First-principles data

- CH3* → CH2* + H* on Hf/N-terminated HfN(100): optB88-vdW//rev-vdW-DF2 (remark: the same calculation in rev-vdW-DF2 missed its lab check; the program warned about an electronic state) forward barrier Ea,fwd, referenced to the adsorbed reactant 1.49 eV
- the gas-phase reaction Fe(mmp)2 → Fe(mmp) + mmp, mmp: 1-methoxy-2-methyl-2-propoxo: ωB97M-V//PBE0-D3(BJ) (remark: not checked against measurements) bond dissociation enthalpy, ΔH_298 460.1 kJ mol⁻¹, reaction Gibbs free energy at 298 K and 1 bar 398 kJ mol⁻¹, reaction Gibbs free energy at 500 K and 1 bar 353 kJ mol⁻¹, reaction Gibbs free energy at 700 K and 1 bar 309 kJ mol⁻¹
- interstitial O at the Σ3 (112)[1-10] symmetric tilt grain boundary in fluorite CoSi2, 0.96 solute atoms per nm²: PBEsol + Landauer transport (remark: the same calculation in r2SCAN missed its lab check on pure metals' clean boundaries; may not be converged) excess specific resistance relative to the clean boundary 0.19 fΩ m², specific resistance 1.79 fΩ m², mean reflection coefficient for electrons 59.4 %, G/A (Landauer) 0.3317 ×10¹⁵ S/m²
- the gas-phase ion-pair formation e⁻ + IrCp(CO)(SMe2) → IrCp(CO)⁻ + Me2S⁺ + e⁻: B2GP-PLYP-D3(BJ)//ωB97X-D3(BJ) (remark: not checked against measurements) thermochemical reaction threshold ΔE(0 K) 9.20 eV
- GaAs, complex formed by C incorporated on the As sublattice and an As vacancy, lowest-energy structure taken separately for each charge: DD-r2SCAN (remark: the pair may not be bound) ΔV_rel (q = -2, EF = EV) -48.0 Å^3, relaxation volume of the defect with charge -2, electron chemical potential at the CBM -84.5 Å^3, minimum dE_f/dε over defect orientations for biaxial tensile strain in the (001) plane, q = -2, EF at the VBM 156 meV/%, maximum dE_f/dε over defect orientations for biaxial tensile strain in the (001) plane, q = -2, EF at the VBM 441 meV/%, strain derivative of the defect formation energy for uniaxial stress along [110] (tensile strain positive), charge state -2, EF at the VBM, minimum over defect orientations 71 meV/%, strain coefficient of the formation energy (tension positive) for uniaxial loading along [110] with free lateral relaxation, most positive over orientations, charge -2, Fermi level at EV 225 meV/%
- F-exchanged Si(111):H (one H per top Si atom) with 5.2 H per nm² converted to F, removal of one surface atom as SiF2(g), 1.15 nm² supercell: RPBE//r2SCAN+rVV10 (remark: not checked against measurements; an upper bound) ΔE_rem (minimum over sites found, any ligands supplied by the surface) 4.13 eV
- clean silicon (001) 2×1 surface with one gallium atom just beneath the site, reaction AsH3(g) → AsH2* + H* (dissociative adsorption) at the two atoms of one dimer (bare Si and bare Si), 2.36 nm² supercell: RPBE//r2SCAN+rVV10 (remark: not checked against measurements; the adsorbed state is at another site) adsorption energy before reaction (negative if bound) -0.41 eV
- gas-phase reaction GaFCl⁻ → GaCl + F⁻: ωB97M-V//ωB97X-D3(BJ) (remark: not checked against measurements) ΔE of dissociation at 0 K 2.72 eV
- isolated neutral F–Br atom pair, lowest state found, referenced to the free atoms: scalar-relativistic Hartree-Fock (remark: not checked against measurements) interatomic potential at 1 Å 42.36 eV, interatomic potential at 1.1 Å 23.39 eV, interatomic potential at 1.2 Å 12.42 eV, interatomic potential at 1.3 Å 6.113 eV, interatomic potential at 1.4 Å 2.568 eV, interatomic potential at 1.5 Å 0.681 eV
- amorphous InGaZnO4 cooled from the melt at 3 K/ps, O atom (bonded to 2 In and 1 Zn; 3.26 Å from the defect) at an O vacancy (charge 0; the missing O was bonded to 1 In, 1 Ga and 2 Zn; nearest metals Ga at 1.6 Å, Zn at 1.9 Å, Zn at 2.5 Å, In at 2.5 Å and Ga at 3.5 Å): LAK on r2SCAN geometries (remark: such values missed their lab check; a learned potential made the glass) C_Q (e²qQ/h) of ¹⁷O 5.22 MHz
- amorphous Si3N4 with 4.3 F and 4.3 NH per nm², etch step (*N)2SiF2 + CH3F(g) → (*N)SiF3 + *N(CH3) (CH3F breaking the Si-N back bond; once the site has reacted with 1 HF), at the Si that starts bonded to F at 1.58, F at 1.58, N at 1.72 and N at 1.74 Å, whose 1.72 Å bond breaks, 1.16 nm² cell: r2SCAN+rVV10 (remark: one patch of a glass that a learned potential made; one site of one small amorphous model; the surface is metastable, as it has a lower form) Hirshfeld charge on the reacting Si atom at the transition state 0.52 e, Hirshfeld charge on the reacting C atom at the transition state 0.08 e, Hirshfeld charge on the reacting F atom at the transition state -0.17 e
- additional O atom in a-Ir45Ta55, in one cell, at the most stable site, with nearby atoms Ta 2.10, Ta 2.12, Ta 2.12, Ta 2.29, Ta 2.34 Å away: DFT-r2SCAN (remark: a learned potential made the glass) frequency of the lowest of three localized O vibrations with the host held fixed 277 1/cm, O local vibrational mode (LVM) frequency (middle of three, fixed host) 484 1/cm, O vib. freq. (highest of 3, fixed host) 526 1/cm
- hydroxylated bixbyite In2O3(111) with 3.4 bridging OH/nm², reaction O-InMe2* + H2O → O-InMe(OH)* + CH4 (co-reactant's ligand exchange; following O-H* + InMe3 → O-InMe2* + CH4; the grafted In is bonded to one O and one OH of the surface), 1.78 nm² supercell: transition-state theory on HSE06-D3(BJ)//r2SCAN+rVV10 (remark: r2SCAN+rVV10 missed its lab check on barriers; a higher saddle may lie on the way; the barrier may be largely the molecule's release from another site) log rate (base 10, s⁻¹ per free site) with the gas at 1 Torr as the initial state, at 200 °C -3.2, log rate (base 10, s⁻¹ per free site) with the gas at 1 Torr as the initial state, at 300 °C -2.2, log rate (base 10, s⁻¹ per free site) with the gas at 1 Torr as the initial state, at 400 °C -1.5, log10 k (s⁻¹) for barrier crossing from the adsorbed state, 100 °C -6.8, log10 k (s⁻¹) for barrier crossing from the adsorbed state, 200 °C -2.5, log10 k (s⁻¹) for barrier crossing from the adsorbed state, 300 °C 0.3
- YF3 surface with (010) orientation, ligand transfer F* + Hhfac → hfac* + HF, which hands hfac to a top Y atom (originally bonded to 8 F), 1.66 nm² supercell: rev-vdW-DF2//r2SCAN+rVV10 (remark: not checked against measurements; the product has a lower form) ΔE (separated reactants → separated products) 0.33 eV, product desorption energy 0.74 eV
- the product complex of the gas-phase reaction Si(CH3)3(N(CH3)2) + HOSiH2OSiH2OH → Si(CH3)3(OSiH2OSiH2OH) + HN(CH3)2, singlet; path: proton relay through the neighboring OH; second reactant: a molecular model of a pair of neighbouring silanols; surface modeled: silica: ωB97X-D3(BJ) length of the Si–N bond that is cleaved in the reaction 4.04 Å, MBO of the Si–N bond that breaks in the reaction 0.00, H-O distance (shorter bond that the reaction breaks) 3.03 Å, H-O Mayer bond order (shorter bond that the reaction breaks) 0.00, H-O distance (longer bond that the reaction breaks) 3.10 Å, H-O Mayer bond order (longer bond that the reaction breaks) 0.00
- TiN (Fm-3m), free-standing 0.45 nm thick (110) film, 3 atomic layers, 300 K, current along [001]: PBEsol on rescaled r2SCAN geometries (remark: not checked against measurements) ballistic conductance normalised to width 4.92 G₀/nm, area-specific ballistic conductance G_bal/A 0.854 ×10¹⁵ S/m², ballistic conductance per area normalized to the bulk value 0.754, bulk-normalized conductivity (CRTA, same τ as bulk) 0.415
- bare Mo(110), reacted Si(nPr)Cl3 (split into C3H7Si (on Mo) and 3 × Cl (on Mo)), coverage 0.89 per nm²: r2SCAN on r2SCAN+rVV10 geometries (remark: other products may be lower) work function of the adsorbate-covered surface 4.29 eV
- wurtzite Zn0.67Mg0.33O with Be on 8.33% of the cation sites, stress-free, one quasi-random Zn28Mg16Be4O48 cell: DFT-HSE06 (remark: not checked against measurements) unit-cell dimension a 3.210 Å, c 5.103 Å
- N_O defect in a-In-Zn-O (In/Zn = 1/5), O site, first-shell Zn at 1.95, 1.96, 1.96 and 2.01 Å in the undefected cell: DD-PBE0 (remark: a learned potential made the glass; not checked against measurements, and a related check on crystals missed; one site in one model) (+1/-1) defect level below the bottom of the conduction band 0.93 eV, (+1/-1) defect level above the top of the valence band 1.76 eV
- bare (110)-oriented tungsten surface, surface W atom (bonded to 10 W, and to O of the adsorbate; level with the adsorbate-free surface's top heavy atom; one of 5 alike) beside reacted O3 (split into 3 × O (on W)), adsorbed at an areal density of 0.88/nm²: PBEsol ΔSCF on r2SCAN+rVV10 geometries (remark: its lab check passed, but had no case like this; other products may be lower) W 4f7/2 binding energy (referenced to the Fermi level, calibrated to one measured line) 31.46 eV, ΔBE(W 4f7/2) vs. the substrate peak 0.07 eV
- Mn dopant at the fcc-Cu Σ17[001](410) STGB, solute coverage of one atom per 0.79 nm²: DFT-r2SCAN (remark: not checked against measurements) E_seg^FS (substitutional site in bulk Cu → most stable site on either fracture surface, negative = bound) -0.20 eV
- HfO2 (Pca21), Pd on Hf's site: DD-RSH-CAM lowest thermodynamically stable charge state -4 e
- (Mg, Si)-codoped w-AlN with Mg on 25% and Si on 25% of cation sites, no applied stress, one SQS realization with cell contents Al24Mg12Si12N48: r2SCAN+rVV10 mean BEC of N perpendicular to c -2.51 e, Z*33(N), mean, with axis 3 along c -2.64 e
- I41/amd TiO2 (anatase) as a freestanding (110) slab 6 cation layers thick, without adsorbed species: r2SCAN+rVV10 (remark: not checked against measurements) effective coordination number in cation layer 1 from the surface, averaged over both faces 4.0, effective coordination number in cation layer 2 from the surface, averaged over both faces 5.3, effective coordination number in cation layer 3 from the surface, averaged over both faces 5.8
- Ir(111)-(2×2) with 0.25 ML of O in fcc sites, surface Ir atom (bonded to 9 Ir, and to N of the adsorbate; 1.2 Å below the adsorbate-free surface's top heavy atom) beside intact adsorbed NH2, adsorbed at an areal density of 0.98/nm²: RPBE ΔSCF on r2SCAN+rVV10 geometries Ir 4f7/2 binding energy (referenced to the Fermi level, calibrated to one measured line) 60.54 eV, ΔBE(Ir 4f7/2) vs. the substrate peak -0.27 eV
- NiAl(110) (clean surface), surface Al atom (bonded to 6 Ni and 2 Al, and to F of the adsorbate; 0.3 Å above the adsorbate-free surface's top heavy atom) beside reacted hexafluorobutadiene (split into 2 × F (on Al) and C4F4 (on Al and Ni)), adsorbed at an areal density of 1.08/nm²: r2SCAN ΔSCF on r2SCAN+rVV10 geometries (remark: its lab check passed, but had no case like this; its calibration, in a metal, may not carry over; other products may be lower) Al 2p3/2 binding energy (referenced to the Fermi level, calibrated to one measured line) 72.60 eV
- gaseous SnCl4(OH2), name: aquatetrachlorotin: ωB97M-V without VV10//ωB97X-D3(BJ) (remark: not checked against measurements) mean static electronic polarisability 15.1 Å^3
- gaseous TiFCl2, name: dichlorofluorotitanium: ωB97M-V//ωB97X-D3(BJ) (remark: not checked against measurements) adiabatic ionization energy 9.30 eV, vertical EA 1.41 eV, EA_adiab 1.84 eV, anion vertical electron detachment energy (VEDE) 2.27 eV
- ZrHfO4 (Pc, no. 7), Ga incorporated on the Hf sublattice, polar orthorhombic phase, Hf and Zr in alternate (001) planes, charge +1, spin 1, about C1 symmetry, nucleus: O with 1 Hf at 2.05 Å and 2 Zr at 2.05 to 2.17 Å, 2.77 Å from the atom with the most spin: DFT-HSE06 (remark: a lower, rearranged state exists) ¹⁷O isotropic hyperfine coupling constant -4.30 MHz, ¹⁷O dipolar hyperfine coupling T (A∥ = a_iso + 2T) -3.08 MHz, e²qQ/h for ¹⁷O -1.44 MHz, asymmetry of the EFG tensor 0.38, Voronoi spin population of the atom 0.033 electrons, s-projected spin magnetization within the atom's PAW sphere 0.001 electrons
- rutile TiO2, (101) film clamped to the lattice of MoO2, space group P1, the ideal rutile cell's axes: PBEsol on r2SCAN+rVV10 geometries (remark: this method missed its lab check) ion-clamped dielectric constant in the a direction 6.28, high-frequency dielectric constant along b 6.55, optical dielectric constant along the c axis 8.38
- amorphous Al2O3 surface with an OH density of 7.2 nm⁻², reaction O-H* + Mo(MeCp)(CO)2(NO) → O-Mo(CO)2(NO)* + MeCpH (Mo(MeCp)(CO)2(NO) = dicarbonyl(methylcyclopentadienyl)(nitrosyl)molybdenum) at a full inhibitor layer of bis(dimethylamino)dimethylsilane (bound by SiMe2(NMe2)2 + H* → SiC4H12N* + C2H7N; 1.8 per nm²), surface cell area 1.11 nm²: HSE06-D3(BJ)//r2SCAN+rVV10 (remark: not checked against measurements; an unconfirmed saddle; one patch of a glass that a learned potential made; the slab has a lower form) ETS relative to the separated reactants 1.72 eV, activation barrier relative to the adsorbed state 2.39 eV, shift of the transition-state energy by the inhibitor, inhibited less uninhibited surface, each at its best site 1.52 eV
- electron-induced heterolytic cleavage GaCl2I → GaClI⁺ + Cl⁻ in the gas phase: r2SCAN-D4//ωB97X-D3(BJ) (remark: not checked against measurements) thermochemical reaction threshold ΔE(0 K) 8.27 eV